| compound | symmetry | system | functional | remark | net magnetization [μ_B/atom] |
|---|---|---|---|---|---|
| MgCoO2 | P3m1 | - | DFT (LDA) | not the ground state | 0.75 |
| Fe2CuNi5 | Pmmm | (001) in-plane biaxial strain of +1% | DFT-r2SCAN | - | 1.22 |